Task: estimate the r2SCAN result for Ga6P2AsSb3 in P3m1 (on the lattice of Al6P2AsSb3).
Answer: mean nearest-neighbour distance 2.486 Å and Ga-site bond length averaged over the 4 nearest neighbours 2.542 Å

Task: estimate the r2SCAN result for Sc2PSe in Pmmn (+1.5% biaxial strain in the (001) plane, other dimensions held).
Answer: mean nearest-neighbour distance 2.637 Å, min. P–1NN distance 2.592 Å and longest P bond length in the first coordination shell 2.725 Å

Task: estimate the r2SCAN result for Cd3SnS3Se in P4/mmm (on the lattice of Cd3ZnS3Se).
Answer: mean nearest-neighbour distance 2.701 Å and Sn-site bond length averaged over the 6 nearest neighbours 2.720 Å

Q: What does r2SCAN give for rhombohedral LuSF in R-3m, rhombohedral (+3.38% shear deformation between [0001] and [11-20])?
A: The mean nearest-neighbour distance is 2.477 Å, the min. S–1NN distance is 2.669 Å and the longest S bond length in the first coordination shell is 2.703 Å.

Task: estimate the r2SCAN+rVV10 result for Mn2CrTe6 in C2/m (on the lattice of V2CrTe6).
Answer: mean nearest-neighbour distance 2.686 Å and Mn-site bond length averaged over the 6 nearest neighbours 2.693 Å

Q: What does r2SCAN give for a 2D sheet of titanium disulphide (TiS2) (lattice fixed to that of HfS2)?
A: The mean nearest-neighbour distance is 2.478 Å, the vertical distance between the top and bottom atoms is 2.627 Å and the Ti-site bond length averaged over the 6 nearest neighbours is 2.478 Å.

Q: What does r2SCAN give for X2 phase yttrium oxyorthosilicate (+1.5% (010) biaxial strain, out-of-plane dimension fixed)?
A: The mean nearest-neighbour distance is 1.857 Å, the min. Si–1NN distance is 1.626 Å and the longest Si bond length in the first coordination shell is 1.651 Å.

Task: estimate the r2SCAN result for monoclinic ordered Ge1.5Si1.5C in Pm, monoclinic (+1.5% (001) biaxial strain, out-of-plane dimension fixed).
Answer: mean nearest-neighbour distance 2.006 Å, min. C–1NN distance 1.580 Å and longest C bond length in the first coordination shell 1.580 Å

Q: What does r2SCAN give for orthorhombic Ga3InPNSb2 in Pmm2, orthorhombic (lattice fixed to that of InGa3PNAs2)?
A: The mean nearest-neighbour distance is 2.301 Å and the Sb-site bond length averaged over the 4 nearest neighbours is 2.570 Å.

Q: What does r2SCAN give for a sheet of Mo2S2SeTe?
A: The mean nearest-neighbour distance is 2.475 Å, the vertical distance between the top and bottom atoms is 3.519 Å, the a-axis lattice constant is 3.309 Å, the unit-cell parameter b is 5.704 Å and the Mo-site bond length averaged over the 6 nearest neighbours is 2.519 Å.

Task: estimate the r2SCAN result for tetragonal Mo10B4AsP in I422, tetragonal (+2% strain along [100], no Poisson relaxation).
Answer: mean nearest-neighbour distance 2.298 Å, min. As–1NN distance 2.606 Å and longest As bond length in the first coordination shell 2.793 Å

Task: estimate the r2SCAN result for pyrochlore-type scandium pyrosilicate (+6.75% shear deformation between [001] and [110]).
Answer: mean nearest-neighbour distance 1.825 Å, min. O–1NN distance 1.723 Å and longest O bond length in the first coordination shell 2.034 Å

Q: What does PBEsol give for PtCo3Al in Imm2 (on the lattice of PtCu3Al)?
A: The mean nearest-neighbour distance is 2.465 Å and the Co-site bond length averaged over the 12 nearest neighbours is 2.588 Å.

Q: What does r2SCAN give for cubic SnCd3Te4 in Pm-3m, cubic (+1.5% shear deformation between [110] and [001])?
A: The mean nearest-neighbour distance is 3.071 Å, the min. Cd–1NN distance is 3.071 Å and the longest Cd bond length in the first coordination shell is 3.071 Å.

Q: What does r2SCAN give for 4H-metallic silver (+3% shear deformation between [1-100] and [11-20])?
A: The mean nearest-neighbour distance is 2.853 Å, the min. Ag–1NN distance is 2.853 Å and the longest Ag bond length in the first coordination shell is 2.928 Å.

Q: What does r2SCAN give for Sc3IrCuNiAl3 in P-62m (on the lattice of Y3IrCuNiAl3)?
A: The mean nearest-neighbour distance is 2.713 Å and the Sc-site bond length averaged over the 11 nearest neighbours is 3.070 Å.

Q: What does r2SCAN+rVV10 give for monoclinic ordered SnSe0.5Te0.5 in Cm, monoclinic (+1% strain along [100], no Poisson relaxation)?
A: The mean nearest-neighbour distance is 2.805 Å, the min. Te–1NN distance is 2.976 Å and the longest Te bond length in the first coordination shell is 3.374 Å.

Task: estimate the r2SCAN result for PdAg2Se in Cmcm (on the lattice of PdAg2S).
Answer: mean nearest-neighbour distance 2.495 Å and Se-site bond length averaged over the 6 nearest neighbours 2.541 Å

Q: What does r2SCAN+D3(BJ) give for monoclinic Pt2Sn2TaS10 in C2/m, monoclinic (lattice fixed to that of TaSn2Pt2Se10)?
A: The mean nearest-neighbour distance is 2.472 Å and the S-site bond length averaged over the 3 nearest neighbours is 2.523 Å.

Q: What does r2SCAN give for orthorhombic Ni2Mn3Cr in Amm2, orthorhombic (+2.4% (001) biaxial strain, out-of-plane dimension fixed)?
A: The mean nearest-neighbour distance is 2.456 Å, the min. Mn–1NN distance is 2.432 Å and the longest Mn bond length in the first coordination shell is 2.546 Å.

Task: estimate the r2SCAN result for cubic cadmium monoxide (CdO) in Fm-3m, cubic (+2% (110) biaxial strain, out-of-plane dimension fixed).
Answer: mean nearest-neighbour distance 2.377 Å, min. O–1NN distance 2.377 Å and longest O bond length in the first coordination shell 2.400 Å

Q: What does r2SCAN give for rhombohedral Ga2In2SeTe3 in R3m, rhombohedral (-3.6% (0001) biaxial strain, out-of-plane dimension fixed)?
A: The mean nearest-neighbour distance is 2.897 Å, the min. In–1NN distance is 2.817 Å and the longest In bond length in the first coordination shell is 3.034 Å.

Q: What does r2SCAN give for monoclinic Ga2AlTi6N3 in C2/m, monoclinic (lattice fixed to that of Zr6AlGa2N3)?
A: The mean nearest-neighbour distance is 2.390 Å and the Ti-site bond length averaged over the 3 nearest neighbours is 2.157 Å.

Task: estimate the r2SCAN+rVV10 result for monoclinic CaGeCl4 in C2/m, monoclinic (lattice fixed to that of CaSnCl4).
Answer: mean nearest-neighbour distance 2.728 Å and Ge-site bond length averaged over the 6 nearest neighbours 2.726 Å

Q: What does PBEsol give for orthorhombic uranous-uranic oxide (U3O8) in Cmmm, orthorhombic (+2.25% (010) biaxial strain, out-of-plane dimension fixed)?
A: The mean nearest-neighbour distance is 2.113 Å, the min. U–1NN distance is 2.096 Å and the longest U bond length in the first coordination shell is 2.350 Å.

Task: estimate the r2SCAN result for Sc2Co4SnGe in P4/nmm (on the lattice of Sc2Ir4SnGe).
Answer: mean nearest-neighbour distance 2.717 Å and Co-site bond length averaged over the 12 nearest neighbours 2.835 Å

Q: What does PBEsol give for orthorhombic Au2SiSTe2 in Fmm2, orthorhombic (lattice fixed to that of In2SiSTe2)?
A: The mean nearest-neighbour distance is 2.536 Å and the d_avg (Au site to first-shell neighbours) is 2.868 Å.

Q: What does HSE06 give for monoclinic SnFeLaBaO6 in Pc, monoclinic (lattice fixed to that of SrLaFeSnO6)?
A: The mean nearest-neighbour distance is 2.109 Å and the Ba-site bond length averaged over the 8 nearest neighbours is 2.752 Å.

Task: estimate the PBEsol result for tetragonal trimanganese dinitride (Mn3N2) in I4/mmm, tetragonal (+2% (001) biaxial strain, out-of-plane dimension fixed) (remark: not the ground state; doubtful: a control may not isolate what it is meant to, or may not be quite as described).
Answer: mean nearest-neighbour distance 1.937 Å, min. Mn–1NN distance 1.886 Å and longest Mn bond length in the first coordination shell 2.022 Å

Task: estimate the r2SCAN result for Y3Pt4As4 in Immm (on the lattice of Y3Ni4As4).
Answer: mean nearest-neighbour distance 2.489 Å and d_avg (Pt site to first-shell neighbours) 2.377 Å

Task: estimate the r2SCAN+D3(BJ) result for Cu2MoCl6 in R-3 (+1.5% biaxial strain in the (0001) plane, other dimensions held).
Answer: mean nearest-neighbour distance 2.240 Å, min. Cl–1NN distance 2.218 Å and longest Cl bond length in the first coordination shell 2.415 Å

Task: estimate the r2SCAN result for orthorhombic CdHg4Se4Te in Imm2, orthorhombic (lattice fixed to that of Hg4ZnSe4Te).
Answer: mean nearest-neighbour distance 2.657 Å and Cd-site bond length averaged over the 4 nearest neighbours 2.702 Å